First-principles data

Task: estimate the DFT-LDA result for Hf₃B₄ [Immm, no. 71].
Answer: density of states N(E) averaged over approximately EF ± 0.2 eV 0.404 states/eV per atom

Q: What does MACE-MPA-0 (machine-learned potential) give for ordered ZnS₀.₈Te₀.₂ [P3m1, no. 156]?
A: The C44 is 21.43 GPa, the ν (Hill average) is 0.313, the longitudinal wave velocity of the polycrystalline aggregate is 4.613 km s⁻¹, the S-wave velocity of the polycrystalline material is 2.405 km s⁻¹ and the Debye temperature (elastic) is 286.3 K.

Q: What does GGA-PBEsol give for Ag₂CdSnSe₂S₂ [Pm, no. 6]?
A: The bulk modulus B0 is 54 GPa.

Task: estimate the HSE result for BaCa₃ZnTe₅ [Cm, no. 8].
Answer: calculated band gap 2.08 eV

Q: What does GFN1-xTB (tight binding) give for cubic boron monoarsenide [F-43m, no. 216] (ε_[001] = +3%, uniaxial)?
A: The lowest ω_opt(Γ) (< 0 if imaginary) is 685.9 cm⁻¹.

Task: estimate the WC result for TiCuAl [P4/nmm, no. 129].
Answer: density of states N(E) averaged over approximately EF ± 0.2 eV 0.627 states/eV per atom

Task: estimate the r²SCAN result for AlB2-type MgB2 [P6/mmm] (+3% uniaxial strain along [11-20], other dimensions held).
Answer: mean NN distance 2.013 Å, shortest Mg nearest-neighbour distance 2.495 Å and longest Mg bond length in the first coordination shell 2.524 Å

Task: estimate the SevenNet-0 (machine-learned potential) result for bismuth sulphide (Bi₂S₃) [R-3c, no. 167] (uniaxial [0001] strain of +1.6%, laterally clamped).
Answer: ΔE vs. the undeformed cell 1.172 meV/atom and uniaxial stress (+ tensile, − compressive) 0.833 GPa

Q: What does PBEsol+DMFT give for Ta₂NiAl₃ [P6₃/mmc, no. 194] (at 10 GPa)?
A: The largest persistent d-electron local moment in the paramagnet is 0.027 μ_B, the largest instantaneous d-shell moment m_inst is 0.985 μ_B and the QP mass enhancement is 1.058.

Task: estimate the PBEsol+SOC result for Hf₂ZrVN₄ [Pmmm, no. 47].
Answer: density of states N(E) averaged over approximately EF ± 0.2 eV 0.449 states/eV per atom, highest spin magnetic moment among all atomic sites 1.319 μ_B and maximum absolute m_orb over all atomic sites 0.020 μ_B

Q: What does mBEEF give for PtAl₄Ge [P4/mmm, no. 123]?
A: The calculated band gap is 0.00 eV.

Q: What does GGA-PBEsol give for SrLaRh₂N₂ [P-4m2, no. 115]?
A: The cell volume per atom is 17.8 Å^3/atom.

Q: What does r²SCAN give for Ca₃Sn [Pm-3m, no. 221]?
A: The heat of formation is -0.52 eV/atom.

Task: estimate the GGA-PBEsol result for β-molybdenum digermanide (uniaxial [001] strain of +1.6%, laterally clamped).
Answer: density of states N(E) averaged over approximately EF ± 0.2 eV 0.275 states/eV per atom, average vF 3.926 10⁵ m/s, ΔE vs. the undeformed cell 4.006 meV/atom and uniaxial stress (+ tensile, − compressive) 5.283 GPa

Q: What does PET-MAD-S 1.6 (machine-learned potential) give for YSc₄InN₆ [Pm, no. 6]?
A: The bulk modulus B0 is 177 GPa.

Task: estimate the r2SCAN+D3(BJ)-ATM result for anti-CdI2-type dititanium monoxide [P-3m1, no. 164] (ε_[1-100] = +2%, uniaxial).
Answer: density of states N(E) averaged over approximately EF ± 0.2 eV 0.319 states/eV per atom, average vF 4.208 10⁵ m/s, ΔE vs. the undeformed cell 4.331 meV/atom and uniaxial stress (+ tensile, − compressive) 5.830 GPa